Compound, Symmetry, Theory, Largest local moment [Bohr magnetons], Magnetic polarization J [T], Magnetic energy difference ΔE = E_other − E_FM (lowest-energy other order) [meV per magnetic atom]
F₆Ni₂Pt, P4₂/mnm, r2SCAN+U, 1.74, 0.00, -33